r2SCAN+rVV10 predicts that interstitial Br in BiIn2Te3 (space group Immm) (remark: with one In atom pushed out of its site) has a volume that one added Br atom takes up of 54.3 Å³.